Computed values

Ru(acac) adsorbed on Ru(0001) (acac: acetylacetonate) was studied in rev-vdW-DF2, where its shortest Ru-Ru bond length at the adsorbate/surface interface equals 2.38 Å, its d_min(O–Ru), adsorbate O to surface Ru equals 2.20 Å, its longest C-C bond length in the adsorbate equals 1.50 Å, its r(Ru–O) within the adsorbate equals 2.00 Å and its length of the longest C-O bond within the adsorbed species equals 1.29 Å.